Simulation summary

Task: estimate the r2SCAN+rVV10 result for the reaction C6H6N* + H2O → aniline + OH* at a full inhibitor layer of aniline (bound by aniline + OH* → C6H6N* + H2O; 2.3 per nm²) on hydroxylated m-ZrO2(-111) slab carrying 4.5 bridging OH per nm² (1.33 nm² surface unit cell).
Answer: product-state length of the newly formed O–Zr bond 2.21 Å